DFT results

- Zr3Se (space group Cmcm), with the lattice vectors of Ti3Se: r2SCAN B0 260 GPa
- InAl4AsPSb3 (space group P1), P1 configuration, 80% heteroatomic pairs: PET-OMAD-S+D3(BJ) (machine-learned potential) B0 61 GPa
- SrSbAsO6 (space group P-31c): SevenNet-l3i5 (machine-learned potential) B0 97 GPa
- Mg2PbF6 (space group P-31m): PET-MAD-S 1.6 (machine-learned potential) B0 75 GPa
- Li2MgCdSb2 (space group P-4m2): r2SCAN B0 41 GPa
- Ca2MgO3 (space group Immm): rigid-ion Morse (force field) B0 128 GPa
- KLiMg3O4 (space group Cm): MACE-MPA-0+D3(BJ) (machine-learned potential) B0 72 GPa
- Pt5Ag (space group P-62m): r2SCAN B0 222 GPa